Relaxed structures from a DFT study of Cl on Se's site in MgZn7Se8 (F-43m)

They can include metastable forms and reference structures, such as a clean host or a free molecule. Learned potentials proposed many of the starting structures, and made any amorphous part.

A periodic cell (ClMg4Se31Zn28, charge +1), relaxed in r2SCAN:
64
Lattice="0 11.4043 0 -11.4043 0 0 0 0 11.4043" pbc="T T T"
Mg -11.344 0.061 0.047
Se -4.269 1.425 1.417
Cl -9.927 1.471 1.443
Se -1.441 4.285 1.393
Se -9.982 7.141 1.415
Se -4.231 7.177 1.445
Se -7.123 9.966 1.393
Se -1.427 9.979 1.439
Se -7.168 4.239 1.459
Zn -5.684 2.845 2.833
Zn -8.562 5.727 2.832
Zn -5.694 8.544 2.849
Zn -0.029 8.538 2.835
Zn -2.868 11.377 2.835
Zn -2.867 5.714 2.85
Zn -0.163 2.997 2.989
Zn -8.422 11.246 2.981
Se -7.171 1.474 4.225
Se -9.927 4.238 4.229
Se -1.463 7.156 4.242
Se -4.249 9.944 4.242
Se -1.441 1.4 4.273
Se -4.279 4.273 4.264
Se -7.131 7.128 4.264
Se -10.007 9.965 4.276
Mg -5.695 0.012 5.699
Zn -0.006 0 5.724
Zn -8.564 2.836 5.722
Zn -2.861 2.855 5.709
Mg -11.395 5.713 5.702
Zn -5.703 5.702 5.698
Zn -8.55 8.544 5.707
Zn -2.857 8.55 5.701
Se -9.983 1.423 7.13
Se -7.131 4.273 7.116
Se -1.456 4.251 7.147
Se -4.278 7.128 7.122
Se -7.154 9.95 7.145
Se -1.429 9.978 7.128
Se -4.234 1.456 7.168
Se -9.95 7.173 7.169
Zn -0.026 2.843 8.536
Zn -5.697 2.856 8.542
Zn -8.547 5.71 8.538
Zn -2.855 5.702 8.548
Zn -5.704 8.552 8.547
Zn -8.565 11.379 8.532
Zn -0.004 8.569 8.566
Zn -2.839 11.402 8.565
Se -4.249 4.246 9.94
Se -7.159 7.157 9.938
Se -7.124 1.403 9.958
Se -1.431 1.451 9.968
Se -10.001 4.282 9.957
Se -1.425 7.132 9.971
Se -9.954 9.975 9.967
Se -4.274 9.98 9.97
Zn -8.435 2.969 11.258
Zn -5.681 0.002 11.4
Zn -2.868 2.837 11.376
Mg -5.695 5.712 11.402
Zn 0.001 5.725 11.399
Zn -8.566 8.538 11.375
Zn -2.834 8.572 11.393

A periodic cell (ClMg4Se31Zn28, charge -1), relaxed in r2SCAN with forces of up to 0.10 eV/Å left:
64
Lattice="0 11.4043 0 -11.4043 0 0 0 0 11.4043" pbc="T T T"
Zn -5.671 0.008 0.005
Zn -0.042 5.705 0.04
Zn -2.82 8.573 0.007
Mg -11.365 0.417 0.411
Cl -9.069 1.1 1.113
Se -4.241 1.424 1.42
Se -1.536 4.38 1.413
Se -9.979 7.125 1.429
Se -7.02 9.874 1.411
Se -7.122 4.272 1.467
Se -4.233 7.175 1.454
Se -1.441 9.964 1.45
Zn -0.371 2.243 2.235
Zn -5.662 2.836 2.833
Zn -0.03 8.544 2.827
Zn -8.649 5.616 2.898
Zn -2.869 5.749 2.877
Zn -5.678 8.474 2.887
Zn -2.826 11.38 2.906
Zn -8.3 11.209 2.989
Se -10.067 4.053 4.065
Se -7.126 1.474 4.266
Se -4.296 4.301 4.291
Se -7.181 7.1 4.275
Se -1.442 7.167 4.277
Se -4.262 9.906 4.274
Se -9.989 10.003 4.258
Se -1.522 1.426 4.386
Zn -8.65 2.887 5.628
Mg -11.339 5.605 5.609
Zn -0.037 0.039 5.709
Zn -5.74 5.706 5.709
Zn -8.593 8.535 5.707
Zn -2.832 8.549 5.737
Mg -5.697 11.392 5.734
Zn -2.879 2.878 5.755
Se -9.975 1.428 7.13
Se -7.183 4.278 7.096
Se -4.299 7.135 7.132
Se -1.412 9.981 7.144
Se -4.239 1.448 7.176
Se -1.442 4.274 7.168
Se -9.996 7.153 7.156
Se -7.207 9.942 7.164
Zn -5.675 2.892 8.473
Zn -8.589 5.709 8.539
Zn -2.819 0.014 8.57
Zn -0.03 2.823 8.553
Zn -2.831 5.737 8.552
Zn -11.375 8.618 8.604
Zn -5.732 8.563 8.553
Zn -8.609 11.378 8.597
Se -7.022 1.425 9.858
Se -4.266 4.281 9.903
Se -7.208 7.178 9.937
Se -1.452 1.457 9.962
Se -9.987 4.259 10
Se -1.404 7.155 9.971
Se -4.267 9.973 9.966
Se -10.05 10.069 10.073
Zn -8.31 2.976 11.223
Zn -2.838 2.905 11.373
Mg -5.695 5.748 11.391
Zn -8.613 8.593 11.386

A periodic cell (ClMg4Se31Zn28, charge +1), relaxed in r2SCAN:
64
Lattice="0 11.4043 0 -11.4043 0 0 0 0 11.4043" pbc="T T T"
Zn -5.708 0 0.005
Zn -8.559 2.844 0.007
Zn -2.85 2.845 0.003
Mg -5.702 5.702 0.015
Zn 0.001 5.695 0.005
Zn -8.558 8.553 0.003
Zn -2.852 8.551 0.023
Se -4.276 1.424 1.424
Se -1.427 4.274 1.424
Se -9.98 7.129 1.424
Se -7.129 9.977 1.424
Se -9.949 1.455 1.458
Se -7.161 4.242 1.455
Se -4.245 7.159 1.459
Se -1.454 9.949 1.457
Zn -8.558 0.001 2.849
Zn -11.403 2.845 2.849
Zn -5.713 2.84 2.843
Zn -8.564 5.69 2.842
Zn -2.856 5.7 2.834
Zn -5.704 8.548 2.834
Zn -2.849 11.402 2.85
Zn -0.002 8.555 2.85
Se -7.164 1.457 4.24
Se -9.947 4.239 4.241
Se -1.462 7.142 4.242
Se -4.263 9.943 4.242
Se -1.426 1.425 4.274
Se -4.261 4.27 4.27
Se -7.134 7.142 4.269
Se -9.979 9.977 4.273
Zn -5.823 5.581 5.585
Zn -2.761 8.644 5.613
Mg -5.698 0.018 5.697
Zn 0 0 5.697
Zn -8.563 2.84 5.693
Zn -2.854 2.828 5.705
Mg -11.386 5.706 5.697
Zn -8.575 8.55 5.704
Se -9.979 1.424 7.127
Se -1.453 4.246 7.135
Se -7.135 4.269 7.146
Cl -4.262 7.144 7.119
Se -7.156 9.949 7.135
Se -1.426 9.977 7.143
Se -4.243 1.457 7.162
Se -9.946 7.159 7.161
Zn -2.853 0.015 8.553
Zn -5.707 2.824 8.555
Zn -0.001 2.845 8.554
Zn -8.578 5.697 8.555
Zn -11.387 8.551 8.553
Zn -8.556 11.401 8.553
Zn -2.743 5.593 8.662
Zn -5.805 8.655 8.656
Se -1.46 1.46 9.945
Se -4.268 4.239 9.946
Se -7.164 7.137 9.945
Se -9.942 9.944 9.944
Se -7.132 1.422 9.979
Se -9.982 4.271 9.978
Se -1.425 7.147 9.977
Se -4.257 9.977 9.977
Mg -11.401 0.002 11.4

A periodic cell (ClMg4Se31Zn28, charge -1), relaxed in r2SCAN:
64
Lattice="0 11.4043 0 -11.4043 0 0 0 0 11.4043" pbc="T T T"
Zn -8.641 8.589 0.013
Zn -2.753 8.641 0.041
Se -4.266 1.413 1.43
Se -1.395 4.24 1.389
Se -9.994 7.12 1.437
Se -4.22 7.162 1.394
Se -7.145 9.993 1.403
Se -9.917 1.46 1.457
Se -7.164 4.227 1.461
Se -1.384 10.005 1.529
Zn -5.704 2.813 2.825
Zn -8.58 5.683 2.827
Zn -2.857 5.676 2.776
Zn -5.692 8.53 2.775
Zn -8.542 0 2.871
Zn -2.834 0.044 2.871
Zn -11.378 2.841 2.855
Zn -11.352 8.557 2.878
Se -4.235 4.209 4.198
Se -7.162 7.147 4.196
Se -1.406 7.107 4.159
Se -4.273 9.976 4.168
Se -7.134 1.436 4.26
Se -1.395 1.439 4.299
Se -9.942 4.236 4.26
Se -9.93 9.968 4.309
Zn -5.788 5.588 5.441
Zn -2.745 8.632 5.455
Zn -8.539 2.831 5.697
Mg -0.067 5.63 5.748
Zn -11.376 11.395 5.707
Zn -2.771 2.901 5.763
Zn -8.47 8.584 5.777
Mg -5.75 11.313 5.759
Cl -4.229 7.069 6.415
Se -9.954 1.411 7.128
Se -4.244 1.446 7.107
Se -7.092 4.309 7.093
Se -9.958 7.15 7.109
Se -1.452 9.946 7.09
Se -1.58 4.343 7.262
Se -7.01 9.772 7.282
Zn -2.867 0.015 8.529
Zn -5.69 2.822 8.521
Zn -0.053 2.903 8.458
Zn -8.586 5.707 8.524
Zn 0 8.52 8.528
Zn -8.472 11.304 8.467
Zn -3.513 6.327 9.122
Zn -5.18 8.004 9.133
Se -7.145 1.416 9.932
Se -1.422 1.444 9.897
Se -9.976 4.247 9.941
Se -9.964 9.964 9.895
Se -4.255 4.123 9.982
Se -7.318 7.139 10.02
Se -1.354 7.167 10.047
Se -4.218 10.082 10.074
Mg -5.723 5.677 11.339
Mg -11.38 0.016 11.382
Zn -5.726 0.043 11.4
Zn -8.541 2.848 11.371
Zn -2.821 2.784 11.384
Zn -11.369 5.68 11.384

A periodic cell (ClMg4Se31Zn28, charge +1), relaxed in r2SCAN:
64
Lattice="0 11.4043 0 -11.4043 0 0 0 0 11.4043" pbc="T T T"
Mg -11.346 0.062 0.03
Se -4.285 1.44 1.413
Cl -9.892 1.465 1.401
Se -1.453 4.302 1.389
Se -9.989 7.14 1.413
Se -4.233 7.193 1.441
Se -7.124 9.981 1.382
Se -1.433 9.995 1.445
Se -7.18 4.25 1.451
Zn -5.694 2.867 2.829
Zn -8.567 5.731 2.829
Zn -5.702 8.554 2.84
Zn -0.028 8.553 2.829
Zn -2.881 11.398 2.825
Zn -2.882 5.731 2.852
Zn -0.24 3.061 3.042
Zn -8.424 11.254 2.966
Se -7.18 1.485 4.218
Se -9.939 4.244 4.227
Se -1.469 7.175 4.234
Se -4.257 9.959 4.227
Se -1.455 1.411 4.28
Se -4.292 4.291 4.267
Se -7.147 7.147 4.257
Se -10.017 9.995 4.267
Mg -5.697 0.026 5.696
Zn -0.013 0.014 5.733
Zn -8.578 2.839 5.725
Zn -2.882 2.874 5.715
Mg -11.4 5.731 5.702
Zn -5.727 5.722 5.691
Zn -8.567 8.566 5.699
Zn -2.876 8.564 5.694
Se -9.992 1.434 7.132
Se -7.146 4.286 7.109
Se -1.467 4.264 7.147
Se -4.296 7.142 7.113
Se -7.166 9.963 7.136
Se -1.444 9.992 7.123
Se -4.239 1.47 7.175
Se -9.957 7.195 7.166
Zn -5.711 2.875 8.534
Zn -0.027 2.864 8.533
Zn -8.56 5.723 8.531
Zn -2.87 5.725 8.538
Zn -5.72 8.568 8.535
Zn -8.567 11.39 8.528
Zn -2.837 0.016 8.577
Zn -0.02 8.584 8.563
Se -4.253 4.258 9.93
Se -7.168 7.169 9.932
Se -7.135 1.422 9.952
Se -1.431 1.479 9.969
Se -9.997 4.288 9.964
Se -1.431 7.141 9.966
Se -9.95 9.977 9.956
Se -4.281 9.99 9.965
Zn -8.465 2.95 11.285
Zn -5.689 0.022 11.382
Zn -2.883 2.849 11.376
Mg -5.699 5.722 11.398
Zn -0.002 5.732 11.388
Zn -8.575 8.543 11.377
Zn -2.834 8.587 11.387

A periodic cell (ClMg8Se63Zn56, charge +1), relaxed in r2SCAN:
128
Lattice="-11.4043 0 11.4043 0 11.4043 11.4043 -11.4043 11.4043 0" pbc="T T T"
Zn -2.866 5.72 2.865
Zn -5.686 8.539 2.865
Zn -0.17 3.003 2.996
Zn -8.411 11.245 2.989
Se -4.277 4.274 4.275
Se -7.128 7.125 4.275
Se -9.999 9.966 4.279
Se -12.841 12.807 4.28
Zn -2.866 2.865 5.717
Zn -5.698 5.706 5.706
Zn -8.539 8.54 5.716
Zn -2.849 8.554 5.705
Zn -11.4 11.408 5.734
Zn -8.559 14.247 5.734
Se -7.128 4.274 7.126
Se -4.273 7.129 7.128
Se -12.833 9.973 7.127
Se -9.978 12.827 7.139
Se -9.948 7.159 7.158
Se -7.158 9.947 7.158
Se -15.648 12.859 7.159
Se -12.86 15.649 7.158
Zn -5.687 2.865 8.537
Zn -8.539 5.718 8.538
Zn -2.85 5.708 8.551
Zn -11.401 8.556 8.552
Zn -5.698 8.554 8.552
Zn -0.006 8.567 8.564
Zn -14.253 11.409 8.554
Zn -8.546 11.397 8.561
Zn -2.837 11.397 8.565
Zn -5.702 14.25 8.552
Zn -11.412 14.262 8.561
Zn -8.558 17.108 8.553
Se -7.156 7.157 9.947
Se -9.945 9.943 9.942
Se -12.862 12.86 9.944
Se -15.647 15.65 9.945
Se -9.999 4.28 9.965
Se -12.834 7.129 9.973
Se -15.679 9.974 9.973
Se -4.272 9.979 9.978
Se -18.526 12.809 9.966
Se -7.128 12.829 9.976
Se -9.978 15.678 9.976
Se -12.827 18.535 9.978
Zn -8.421 2.984 11.253
Zn -11.4 5.737 11.403
Zn -14.254 8.557 11.406
Zn -8.545 8.563 11.395
Zn -2.836 8.569 11.394
Mg -22.761 11.446 11.444
Zn -17.074 11.409 11.405
Mg -11.402 11.403 11.404
Zn -5.707 11.401 11.399
Zn -2.874 14.237 11.384
Zn -14.246 14.262 11.395
Zn -8.555 14.255 11.405
Mg -17.093 17.116 11.405
Zn -11.408 17.101 11.399
Mg -5.705 17.1 11.405
Zn -8.571 19.935 11.386
Se -12.844 4.283 12.804
Se -9.979 7.139 12.827
Se -18.525 9.964 12.807
Se -7.128 9.976 12.829
Se -15.668 12.828 12.828
Se -4.28 12.828 12.827
Cl -21.34 12.863 12.85
Se -12.831 15.678 12.829
Se -9.98 18.526 12.828
Se -15.649 7.16 12.859
Se -12.864 9.943 12.861
Se -9.945 12.862 12.861
Se -18.572 15.638 12.876
Se -7.162 15.645 12.863
Se -15.635 18.576 12.857
Se -12.834 21.378 12.855
Zn -8.558 5.737 14.244
Zn -5.701 8.555 14.247
Zn -2.874 11.388 14.235
Zn -17.073 14.25 14.246
Zn -14.254 17.108 14.248
Zn -11.422 19.936 14.236
Zn -11.411 8.563 14.26
Zn -14.246 11.398 14.259
Zn -8.554 11.408 14.252
Zn -11.402 14.255 14.252
Zn -5.71 14.257 14.255
Zn -8.553 17.101 14.255
Se -15.648 9.947 15.649
Se -18.571 12.875 15.639
Se -7.16 12.862 15.647
Se -21.333 15.638 15.637
Se -9.944 15.645 15.645
Se -12.863 18.561 15.647
Se -15.649 21.347 15.646
Se -12.858 7.157 15.65
Se -9.977 9.976 15.678
Se -12.83 12.829 15.678
Se -15.68 15.677 15.677
Se -18.533 18.53 15.677
Zn -8.558 8.556 17.105
Mg -17.093 11.404 17.118
Zn -11.407 11.401 17.1
Mg -5.705 11.403 17.101
Zn -14.254 14.251 17.105
Zn -8.551 14.257 17.098
Mg -22.804 17.116 17.117
Zn -17.108 17.106 17.103
Mg -11.402 17.101 17.101
Zn -14.257 19.955 17.101
Se -12.828 9.978 18.535
Se -9.979 12.829 18.526
Se -18.534 15.676 18.53
Se -15.682 18.53 18.529
Se -15.636 12.858 18.575
Se -12.864 15.647 18.561
Se -21.352 18.575 18.574
Se -18.565 21.347 18.561
Zn -8.57 11.39 19.933
Zn -11.421 14.239 19.934
Zn -14.258 17.104 19.952
Zn -17.111 19.956 19.954
Se -15.65 15.647 21.346
Se -18.564 18.561 21.349
Se -12.834 12.855 21.376
Se -21.353 21.375 21.373

A periodic cell (ClMg8Se63Zn56, charge +1), relaxed in r2SCAN:
128
Lattice="-11.4043 0 11.4043 0 11.4043 11.4043 -11.4043 11.4043 0" pbc="T T T"
Zn -5.712 2.857 2.859
Zn -8.552 5.698 2.856
Zn -2.873 5.726 2.87
Zn -5.687 8.541 2.869
Zn -0.216 3.047 3.045
Zn -8.409 11.25 2.981
Se -4.28 4.282 4.285
Se -7.13 7.129 4.281
Se -9.999 9.974 4.279
Se -12.848 12.805 4.291
Zn -8.551 2.855 5.698
Zn -2.873 2.869 5.726
Mg -11.4 5.699 5.7
Zn -5.706 5.714 5.716
Zn -8.542 8.546 5.719
Zn -2.851 8.559 5.712
Zn -11.398 11.41 5.743
Mg -5.688 11.406 5.718
Zn -8.558 14.242 5.741
Mg -11.399 17.121 5.722
Se -7.132 4.276 7.134
Se -4.275 7.134 7.135
Se -12.833 9.974 7.131
Se -9.979 12.829 7.149
Se -9.947 7.162 7.162
Se -7.159 9.949 7.163
Se -15.651 12.861 7.165
Se -12.864 15.653 7.163
Zn -5.691 2.866 8.546
Zn -8.543 5.717 8.548
Zn -2.853 5.713 8.561
Zn -11.4 8.557 8.557
Zn -5.7 8.558 8.56
Zn -0.008 8.567 8.568
Zn -14.251 11.41 8.557
Zn -8.546 11.398 8.568
Zn -2.835 11.4 8.574
Zn -5.7 14.249 8.556
Zn -11.415 14.266 8.568
Zn -8.556 17.106 8.557
Se -9.946 9.943 9.948
Se -12.863 12.862 9.949
Se -9.999 4.275 9.976
Se -12.833 7.13 9.976
Se -7.158 7.159 9.953
Se -15.676 9.973 9.975
Se -4.272 9.981 9.985
Se -18.527 12.808 9.97
Se -7.128 12.831 9.983
Se -15.649 15.651 9.951
Se -9.977 15.68 9.981
Se -12.827 18.538 9.986
Zn -8.447 2.951 11.28
Zn -11.397 5.738 11.406
Zn -14.252 8.558 11.409
Zn -8.546 8.563 11.402
Zn -2.837 8.571 11.403
Mg -22.752 11.443 11.443
Zn -17.071 11.411 11.404
Mg -11.402 11.404 11.408
Zn -5.708 11.403 11.406
Zn -2.877 14.236 11.388
Zn -14.246 14.264 11.4
Zn -8.555 14.256 11.41
Mg -17.098 17.114 11.411
Zn -11.407 17.104 11.405
Mg -5.704 17.1 11.408
Zn -8.568 19.933 11.389
Se -12.851 4.289 12.805
Se -9.98 7.14 12.834
Se -18.52 9.962 12.807
Se -7.128 9.977 12.835
Cl -21.306 12.848 12.826
Se -15.668 12.829 12.832
Se -4.283 12.832 12.835
Se -12.83 15.679 12.833
Se -9.978 18.528 12.832
Se -15.65 7.163 12.863
Se -12.863 9.944 12.865
Se -9.945 12.863 12.865
Se -18.578 15.633 12.877
Se -7.162 15.648 12.867
Se -15.636 18.575 12.861
Se -12.83 21.383 12.861
Zn -8.556 5.736 14.245
Zn -2.877 11.389 14.237
Zn -17.074 14.253 14.249
Zn -11.42 19.938 14.24
Zn -11.412 8.565 14.266
Zn -5.702 8.555 14.251
Zn -14.245 11.4 14.263
Zn -8.554 11.41 14.257
Zn -11.401 14.256 14.255
Zn -14.253 17.109 14.252
Se -18.571 12.875 15.642
Se -21.332 15.642 15.649
Se -9.944 15.647 15.649
Se -12.861 18.563 15.65
Se -15.648 21.346 15.649
Se -12.862 7.158 15.656
Se -15.647 9.949 15.653
Se -9.977 9.978 15.683
Se -12.828 12.83 15.682
Se -7.16 12.863 15.652
Se -15.678 15.677 15.68
Se -18.532 18.528 15.68
Zn -8.556 8.556 17.107
Zn -11.406 11.404 17.105
Mg -5.703 11.403 17.104
Zn -14.252 14.251 17.109
Zn -17.105 17.105 17.106
Zn -14.256 19.955 17.104
Se -12.827 9.981 18.54
Se -9.977 12.831 18.531
Se -18.532 15.675 18.533
Se -15.68 18.529 18.531
Se -15.633 12.858 18.58
Se -12.863 15.648 18.563
Se -21.348 18.577 18.581
Se -18.562 21.345 18.564
Zn -8.566 11.39 19.934
Zn -11.419 14.243 19.938
Zn -14.256 17.105 19.955
Zn -17.107 19.955 19.956
Se -15.649 15.648 21.348
Se -18.561 18.561 21.35
Se -12.831 12.858 21.384
Se -21.347 21.37 21.372

A periodic cell (ClMg4Se31Zn28, charge +1), relaxed in HSE06:
64
Lattice="0 11.4043 0 -11.4043 0 0 0 0 11.4043" pbc="T T T"
Mg -11.344 0.061 0.047
Se -4.269 1.425 1.417
Cl -9.927 1.471 1.443
Se -1.441 4.285 1.393
Se -9.982 7.141 1.415
Se -4.231 7.177 1.445
Se -7.123 9.966 1.393
Se -1.427 9.979 1.439
Se -7.168 4.239 1.459
Zn -5.684 2.845 2.833
Zn -8.562 5.727 2.832
Zn -5.694 8.544 2.849
Zn -0.029 8.538 2.835
Zn -2.868 11.377 2.835
Zn -2.867 5.714 2.85
Zn -0.163 2.997 2.989
Zn -8.422 11.246 2.981
Se -7.171 1.474 4.225
Se -9.927 4.238 4.229
Se -1.463 7.156 4.242
Se -4.249 9.944 4.242
Se -1.441 1.4 4.273
Se -4.279 4.273 4.264
Se -7.131 7.128 4.264
Se -10.007 9.965 4.276
Mg -5.695 0.012 5.699
Zn -0.006 0 5.724
Zn -8.564 2.836 5.722
Zn -2.861 2.855 5.709
Mg -11.395 5.713 5.702
Zn -5.703 5.702 5.698
Zn -8.55 8.544 5.707
Zn -2.857 8.55 5.701
Se -9.983 1.423 7.13
Se -7.131 4.273 7.116
Se -1.456 4.251 7.147
Se -4.278 7.128 7.122
Se -7.154 9.95 7.145
Se -1.429 9.978 7.128
Se -4.234 1.456 7.168
Se -9.95 7.173 7.169
Zn -0.026 2.843 8.536
Zn -5.697 2.856 8.542
Zn -8.547 5.71 8.538
Zn -2.855 5.702 8.548
Zn -5.704 8.552 8.547
Zn -8.565 11.379 8.532
Zn -0.004 8.569 8.566
Zn -2.839 11.402 8.565
Se -4.249 4.246 9.94
Se -7.159 7.157 9.938
Se -7.124 1.403 9.958
Se -1.431 1.451 9.968
Se -10.001 4.282 9.957
Se -1.425 7.132 9.971
Se -9.954 9.975 9.967
Se -4.274 9.98 9.97
Zn -8.435 2.969 11.258
Zn -5.681 0.002 11.4
Zn -2.868 2.837 11.376
Mg -5.695 5.712 11.402
Zn 0.001 5.725 11.399
Zn -8.566 8.538 11.375
Zn -2.834 8.572 11.393

A periodic cell (ClMg4Se31Zn28, net moment 1 μB), relaxed in HSE06:
64
Lattice="0 11.4043 0 -11.4043 0 0 0 0 11.4043" pbc="T T T"
Mg -11.345 0.06 0.049
Mg -5.697 5.709 0.004
Se -4.271 1.423 1.417
Cl -9.927 1.475 1.445
Se -1.442 4.287 1.394
Se -9.984 7.137 1.417
Se -4.23 7.178 1.444
Se -7.121 9.965 1.393
Se -1.426 9.98 1.441
Se -7.168 4.239 1.465
Zn -5.678 2.85 2.832
Zn -8.557 5.73 2.832
Zn -0.024 8.542 2.833
Zn -2.865 11.383 2.832
Zn -2.87 5.71 2.851
Zn -5.698 8.539 2.851
Zn -0.164 2.989 2.985
Zn -8.424 11.248 2.977
Se -7.169 1.476 4.227
Se -9.929 4.238 4.228
Se -1.461 7.156 4.241
Se -4.25 9.945 4.241
Se -1.441 1.398 4.275
Se -4.28 4.275 4.268
Se -7.131 7.127 4.269
Se -10.008 9.967 4.274
Mg -5.696 0.011 5.702
Zn -0.002 0 5.722
Zn -8.567 2.838 5.725
Zn -2.859 2.858 5.703
Mg -11.395 5.71 5.703
Zn -5.703 5.703 5.698
Zn -8.549 8.548 5.702
Zn -2.858 8.547 5.704
Se -9.984 1.422 7.131
Se -7.132 4.273 7.118
Se -1.458 4.251 7.146
Se -4.279 7.126 7.123
Se -7.154 9.948 7.145
Se -1.429 9.977 7.127
Se -4.231 1.456 7.167
Se -9.95 7.175 7.167
Zn -0.022 2.847 8.531
Zn -5.7 2.852 8.543
Zn -8.553 5.705 8.539
Zn -2.853 5.704 8.544
Zn -5.701 8.553 8.544
Zn -8.559 11.383 8.53
Zn -0.008 8.567 8.568
Zn -2.839 11.398 8.567
Se -4.25 4.247 9.94
Se -7.159 7.155 9.939
Se -7.123 1.399 9.957
Se -1.431 1.454 9.968
Se -10.007 4.283 9.957
Se -1.429 7.132 9.97
Se -9.952 9.975 9.967
Se -4.274 9.977 9.97
Zn -8.433 2.973 11.253
Zn -5.68 0.002 11.395
Zn -2.87 2.838 11.382
Zn 0.001 5.727 11.395
Zn -8.567 8.536 11.38
Zn -2.83 8.576 11.389

A periodic cell (ClMg4Se31Zn28, charge -1), relaxed in HSE06:
64
Lattice="0 11.4043 0 -11.4043 0 0 0 0 11.4043" pbc="T T T"
Zn -5.664 0.005 0.005
Zn -0.037 5.713 0.041
Zn -2.822 8.565 0.003
Mg -11.366 0.409 0.403
Cl -9.066 1.106 1.119
Se -4.239 1.427 1.423
Se -1.531 4.39 1.419
Se -9.968 7.121 1.438
Se -4.245 7.173 1.443
Se -7.03 9.874 1.403
Se -1.439 9.959 1.439
Se -7.118 4.285 1.464
Zn -0.381 2.236 2.218
Zn -5.662 2.842 2.837
Zn -0.029 8.541 2.827
Zn -8.649 5.611 2.909
Zn -2.874 5.756 2.879
Zn -5.682 8.477 2.885
Zn -2.818 11.382 2.899
Zn -8.298 11.211 2.992
Se -10.09 4.052 4.057
Se -7.113 1.473 4.284
Se -4.288 4.299 4.298
Se -7.183 7.103 4.272
Se -1.433 7.158 4.288
Se -4.268 9.92 4.267
Se -9.99 9.996 4.261
Se -1.514 1.43 4.38
Zn -8.653 2.9 5.621
Mg -11.326 5.602 5.602
Zn -0.035 0.039 5.71
Zn -5.741 5.709 5.705
Zn -8.591 8.536 5.71
Zn -2.841 8.553 5.727
Mg -5.692 11.388 5.739
Zn -2.871 2.876 5.755
Se -9.972 1.435 7.126
Se -7.183 4.28 7.095
Se -4.293 7.132 7.128
Se -1.404 9.966 7.145
Se -4.251 1.45 7.172
Se -1.434 4.29 7.155
Se -10.001 7.15 7.156
Se -7.201 9.947 7.169
Zn -0.031 2.828 8.546
Zn -5.688 2.892 8.481
Zn -8.59 5.705 8.544
Zn -2.824 0.005 8.56
Zn -2.838 5.729 8.554
Zn -11.364 8.62 8.622
Zn -5.724 8.555 8.554
Zn -8.614 11.381 8.598
Se -7.031 1.409 9.873
Se -4.274 4.279 9.914
Se -7.204 7.175 9.944
Se -1.448 1.443 9.956
Se -9.994 4.262 10.001
Se -1.409 7.149 9.965
Se -4.265 9.968 9.962
Se -10.057 10.095 10.091
Zn -8.31 2.981 11.221
Zn -2.833 2.901 11.376
Mg -5.697 5.748 11.387
Zn -8.621 8.594 11.385

A periodic cell (ClMg4Se31Zn28, charge +1), relaxed in DD-RSH-CAM:
64
Lattice="0 11.4043 0 -11.4043 0 0 0 0 11.4043" pbc="T T T"
Mg -11.349 0.057 0.04
Se -4.273 1.424 1.418
Cl -9.943 1.458 1.432
Se -1.432 4.278 1.395
Se -9.982 7.134 1.418
Se -4.238 7.169 1.436
Se -7.129 9.974 1.396
Se -1.414 9.993 1.438
Se -7.16 4.247 1.452
Zn -5.684 2.847 2.835
Zn -8.559 5.725 2.836
Zn -2.865 5.71 2.847
Zn -5.697 8.543 2.846
Zn -0.025 8.538 2.836
Zn -2.867 11.382 2.836
Zn -0.15 2.982 2.977
Zn -8.433 11.262 2.97
Se -7.163 1.467 4.234
Se -9.939 4.246 4.236
Se -1.452 7.145 4.247
Se -4.26 9.954 4.247
Se -1.433 1.401 4.271
Se -4.279 4.273 4.265
Se -7.132 7.127 4.265
Se -10.007 9.973 4.269
Mg -5.691 0.015 5.699
Zn -0.003 -0.001 5.723
Zn -8.564 2.841 5.72
Zn -2.862 2.853 5.705
Mg -11.391 5.715 5.701
Zn -5.705 5.7 5.697
Zn -8.553 8.545 5.704
Zn -2.858 8.548 5.7
Se -9.982 1.425 7.128
Se -7.134 4.271 7.119
Se -1.447 4.257 7.133
Se -4.28 7.125 7.12
Se -7.149 9.959 7.133
Se -1.429 9.977 7.125
Se -4.239 1.448 7.161
Se -9.958 7.168 7.161
Zn -0.022 2.846 8.533
Zn -5.699 2.853 8.541
Zn -8.553 5.706 8.54
Zn -2.854 5.701 8.543
Zn -5.704 8.553 8.543
Zn -8.562 11.383 8.531
Zn -0.005 8.572 8.569
Zn -2.835 11.401 8.568
Se -4.258 4.253 9.947
Se -7.153 7.147 9.945
Se -7.132 1.405 9.966
Se -1.42 1.451 9.979
Se -10 4.274 9.969
Se -1.428 7.131 9.971
Se -9.955 9.986 9.978
Se -4.275 9.979 9.972
Zn -8.446 2.959 11.274
Zn -5.683 0.002 11.399
Zn -2.869 2.84 11.382
Mg -5.692 5.713 11.403
Zn 0 5.724 11.399
Zn -8.565 8.537 11.38
Zn -2.83 8.576 11.395
